With RPBE, we obtain for Nb solute at the Σ17 (530)[001] symmetrical tilt GB in bcc Mo (one solute atom per 0.87 nm²) (remark: the same calculation in r2SCAN missed its lab check) a solute segregation energy to the lowest-energy site from a substitutional site in bulk Mo (negative if bound) of -0.17 eV.